When an O atom (bonded to 2 In and 1 Zn; to 2 In, 1 Ga and 1 Zn without the defect; 3.28 Å from the defect) at interstitial H (charge +1; as a hydroxyl; nearest metals In at 2.6 Å, In at 2.6 Å, Zn at 2.8 Å, In at 2.8 Å and Zn at 3.0 Å) in reduced-density amorphous InGaZnO₄ (ρ = 4.75 g cm⁻³) is calculated with r2SCAN (remark: not checked against measurements; a learned potential made the glass; without the cell's charged background, about 0.2 eV higher per unit of positive charge; with the core hole its sign may differ), the initial-state O 1s binding-energy shift (relative to its element's mean in the defect-free film) is 0.19 eV and the initial-state O 1s binding-energy shift (relative to the same atom without the defect) is -0.42 eV.